Simulation summary

r²SCAN predicts that recoil-free γ-ray resonance absorption by tin-119 in tetragonal Sn2Pt4La (I4/mcm) has a Sn Mössbauer isomer shift with respect to CaSnO3 or SnO2 of 1.46 mm/s, a Sn quadrupole splitting of 0.81 mm/s, an electric field gradient Vzz at Sn of -8.67 ×10²¹ V/m² and an electric field gradient asymmetry η at the tin nucleus of 0.89.
r²SCAN predicts that monoclinic GaSc6As2Se3 (C2/m) has an average atomic basin volume of scandium from Bader analysis of 11.5 Å^3, an average atomic basin volume of gallium from Bader analysis of 29.9 Å^3, an average atomic basin volume of arsenic from Bader analysis of 29.9 Å^3 and an average atomic basin volume of selenium from Bader analysis of 29.8 Å^3.
r²SCAN+rVV10 predicts that monoclinic Sr2P2Se6 (P21/c) has a CBM effective mass of 1.30 m₀.
r²SCAN gives monoclinic Sn2InAu2 (P21/m) a stiffness coefficient c46 of -1.9 GPa.
r²SCAN predicts that RbOsIrP2 (I-4m2) has a 3p orbital population per P atom (occupied states) of 3.6 and an occupied P 3p band center relative to the Fermi level of -4.45 eV.
r²SCAN shifted to the HSE06 gap predicts that NaY2AgS4 (Imma) has a refractive index n (λ → ∞) of 2.36, an ε∞ of 5.55, an optical constant n at 589 nm of 2.48, a Δn (long-wavelength limit) of 0.009, a double refraction for 589 nm light of 0.011 and an Abbe number (νd) of 14.
r²SCAN gives tetragonal Ga2AgPt2 (P4/mbm) an unscreened Drude ħω_p of 5.44 eV, a lowest principal unscreened plasma frequency of 4.95 eV, a position of the lowest plasmon resonance of 14.06 eV, a plasmonic FOM (−Re ε/Im ε) at 633 nm of 0.21, an absorptance averaged over the solar spectrum in the opaque limit of 42 % and a light transmittance τv of a 10 nm layer of 30 %.
r²SCAN+rVV10 gives monoclinic PmLa2Rb3Se6 (C2/m) an atomic volume of 33.0 Å3/atom.